{"compound": "Li2V4O11", "space_group": "C2/m", "system": "(100) surface", "method": "r²SCAN+U+rVV10", "remark": "perhaps lowered by a distortion", "surface energy σ [J/m^2]": 0.74}